With DFT-HSE06, we obtain for the (010) BiAuPtBaSb surface [P2₁/m] (9.6 Å thick) a density of electronic states g(E) within roughly 0.2 eV on either side of the Fermi level of 0.319 states/eV per atom.
Calculations on the (010) Hg₂MgTe₃ surface [Imm2] (20.6 Å thick) with DFT-HSE06 yield a VBM depth below vacuum of 5.71 eV.
Calculations on Zn₅Mn₂ [C2/c] with PET-OMat-S (machine-learned potential) (remark: not the ground state) yield a Hill shear modulus of 37.39 GPa, an E_Hill of 96.54 GPa, a ν (Hill average) of 0.291, a polycrystalline longitudinal sound velocity of 4.163 km s⁻¹, a transverse sound velocity vt of the polycrystalline aggregate of 2.261 km s⁻¹ and a Debye temperature from elastic wave velocities of 310.4 K.
Calculations on the (010) PdYGe₂ surface [P2₁/m] (8.5 Å thick) with DFT-PBEsol yield a work function of 4.07 eV.
With DFT-PBEsol, we obtain for the (101̄0) Co₃Mn₂Ge surface [P3̄m1] (6.9 Å thick) a surface energy γ of 2.70 J/m2.
Calculations on the (100) Sc₄CS₃ surface [I4/mmm] (5.0 Å thick) with HISS (remark: doubtful: it includes the strain energy of another functional's geometry) yield a surface energy γ of 0.67 J/m2.
With DFT-HSE06, we obtain for Mo₂NbTa₄ [Cmmm] a formation enthalpy of -0.01 eV per atom.
With DFT-HSE06, we obtain for a Te-on-Ag substitution in orthorhombic AgCNS (1 of 8 replaced) (remark: doubtful: it includes the strain energy of another functional's geometry) a ΔE_sub of 1.90 eV.